Calculated properties

According to DFT (r2SCAN), Hf2CdC [P63/mmc] has a density of 11.39 g/cm³, a cohesive energy of 5.99 eV/atom and a states at Fermi level of 0.38 per eV per atom.
According to DFT (r2SCAN), Fe4Ni [Fmmm] has a density of 8.13 g/cm³, an energy above competing phases of 36 meV/atom, a cohesive energy of 4.68 eV/atom and a states at Fermi level of 0.78 per eV per atom.
According to DFT (r2SCAN), Mn4FeGa [Cmmm] has a density of 7.23 g/cm³, an energy above competing phases of 2 meV/atom, a cohesive energy of 3.52 eV/atom and a states at Fermi level of 0.29 per eV per atom.
At the r²SCAN+U level, grattarolaite (Fe3O3(PO4)) shows a density of 4.03 g/cm³ and an energy above competing phases of 6 meV/atom. Experiment gives it a density of 4.06 g/cm³ (single crystal, 298 K, X-ray diffraction).